TiRu₃C₂N₂ [I4/mmm] by rev-vdW-DF2 → density of states within about 0.2 eV of the Fermi level 0.983 states/eV per atom
HfPt₂Si₂ [I4/mmm] by SCAN → density of states within about 0.2 eV of the Fermi level 0.589 states/eV per atom
SrAu₂Si₂ [I4/mmm] by HLE17 → density of states within about 0.2 eV of the Fermi level 0.302 states/eV per atom
AlGa₂ [Fd3̄m] by MN12-SX → density of states within about 0.2 eV of the Fermi level 0.328 states/eV per atom
WNi4 [I4/mmm], on the lattice of WRh4 by DFT (PBEsol) → density of states within about 0.2 eV of the Fermi level 1.679 states/eV per atom, spin polarisation near the Fermi level -49.83 %, largest spin moment on one atom 0.710 μB
Ba₄GeP [P4/mmm] by hybrid DFT (HSE06) → density of states within about 0.2 eV of the Fermi level 0.546 states/eV per atom
CoNiRu₄ [P4/mmm] by DFT (PBEsol) → density of states within about 0.2 eV of the Fermi level 1.165 states/eV per atom, shear modulus (Hill average) 175.2 GPa, Young's modulus (Hill average) 440.9 GPa, elastic constant C11 590.7 GPa, elastic constant C12 116.5 GPa, elastic constant C13 221.3 GPa
W₃Ir [Pm3̄n] by WC → density of states within about 0.2 eV of the Fermi level 0.943 states/eV per atom
HfZr4Ag [P4/mmm] by LAK → density of states within about 0.2 eV of the Fermi level 1.008 states/eV per atom
Ta2CrIr [P4/mmm] by BEEF-vdW → density of states within about 0.2 eV of the Fermi level 0.715 states/eV per atom, mean Fermi velocity 3.730 10⁵ m/s
CaCo2Si2N [I4/mmm] by MS2 → density of states within about 0.2 eV of the Fermi level 0.578 states/eV per atom
Ru2AlCu [R-3m] by hybrid DFT (HSE06) → density of states within about 0.2 eV of the Fermi level 0.577 states/eV per atom, mean Fermi velocity 3.326 10⁵ m/s
ZrNbVW [F-43m] by AM05 → density of states within about 0.2 eV of the Fermi level 1.490 states/eV per atom, mean Fermi velocity 4.278 10⁵ m/s
MgCuIn [I4mm] by DFT (PBEsol) → density of states within about 0.2 eV of the Fermi level 0.270 states/eV per atom, Drude plasma energy (mean over directions) 7.340 eV, Drude plasma energy (in the basal plane) 8.552 eV, Drude plasma energy (along c) 3.918 eV, resistivity times mean free path, ρλ (mean over directions) 11.58 10⁻¹⁶ Ω m², resistivity times mean free path, ρλ (in the basal plane) 8.749 10⁻¹⁶ Ω m²
La₂AlCd [P4/mmm] by PBEsol+SOC → density of states within about 0.2 eV of the Fermi level 0.904 states/eV per atom, mean Fermi velocity 2.727 10⁵ m/s
Hf₂NiAl [Pmm2] by DFT (PBEsol) → density of states within about 0.2 eV of the Fermi level 0.931 states/eV per atom, mean Fermi velocity 2.179 10⁵ m/s, shear modulus (Hill average) 31.17 GPa, Young's modulus (Hill average) 86.16 GPa, Poisson's ratio (Hill average) 0.382, longitudinal speed of sound in a polycrystal 3.897 km/s
α-FeSi₂ by HISS → density of states within about 0.2 eV of the Fermi level 0.228 states/eV per atom, mean Fermi velocity 3.551 10⁵ m/s
TaPt [P4/nmm] by optB88-vdW → density of states within about 0.2 eV of the Fermi level 0.479 states/eV per atom, mean Fermi velocity 5.514 10⁵ m/s
YbPd₂Si₂ [I4/mmm], with the lattice vectors of YbNi₂Si₂ by hybrid DFT (HSE06) → density of states within about 0.2 eV of the Fermi level 0.443 states/eV per atom
CrCuTe4 [P2/m], on the lattice of CrAuTe4 by optPBE-vdW → density of states within about 0.2 eV of the Fermi level 0.385 states/eV per atom, spin polarisation near the Fermi level -25.50 %, largest spin moment on one atom 2.901 μB
BaTiAs2 [P63/mmc] by WC → density of states within about 0.2 eV of the Fermi level 0.290 states/eV per atom
CoNi₃ [R3̄m], +1.6% equibiaxial strain in (0001) by MS-PBEl → density of states within about 0.2 eV of the Fermi level 1.003 states/eV per atom, mean Fermi velocity 3.548 10⁵ m/s, spin polarisation near the Fermi level -69.38 %, largest spin moment on one atom 1.795 μB [measured: unstrained CoNi3 (Fm-3m): ordered moment = 1.9 μB (for Co, neutron diffraction)]
TaSi₂ [Cmcm] by DFT (LDA) → density of states within about 0.2 eV of the Fermi level 0.411 states/eV per atom
TaNi₅ [P6̄2m], -1.5% uniaxial strain parallel to [0001] by optB86b-vdW → density of states within about 0.2 eV of the Fermi level 0.755 states/eV per atom, energy relative to the unstrained cell 2.415 meV/atom, uniaxial stress, positive in tension -4.515 GPa